DFT results

* Sc2SbSe (space group Pnma, No. 62): PET-OMat-S (machine-learned potential) E_f -1.29 eV atom⁻¹
* HfZrCu3 (space group Cmcm, No. 63): optB88-vdW (remark: doubtful: it includes the strain energy of another functional's geometry) E_f -0.17 eV atom⁻¹
* Ca2LaCu (space group P4mm, No. 99): r2SCAN+SOC (remark: doubtful: it includes the strain energy of another functional's geometry) E_f -0.02 eV atom⁻¹
* Ba2Au4ZnGe3 (space group P-4m2, No. 115): HSE E_f -0.51 eV atom⁻¹
* FeRhCoGa (space group F-43m, No. 216): r²SCAN E_f -0.41 eV atom⁻¹
* YScTa2Ir4Sb3P (space group Pm, No. 6): PET-OMAD-S (machine-learned potential) E_f -0.69 eV atom⁻¹
* NaAg3ZrSeS3 (space group R3m): HSE E_f -0.89 eV atom⁻¹
* ScInZnSe3 (space group P2_1/m, No. 11): TPSS (remark: doubtful: it includes the strain energy of another functional's geometry) E_f -1.01 eV atom⁻¹
* TaMoTe4 (space group Pmn2_1, No. 31), nanosheet, 1 layer: rVV10 E_f -0.11 eV atom⁻¹
* Y5Sc3P8 (space group R-3m, No. 166): LDA (remark: doubtful: it includes the strain energy of another functional's geometry) E_f -1.65 eV atom⁻¹
* Ga5N3As2 (space group C2, No. 5): MS-PBEl E_f -0.16 eV atom⁻¹
* ordered Li3AcAs0.5P1.5 (space group Cm, No. 8): HSE E_f -1.11 eV atom⁻¹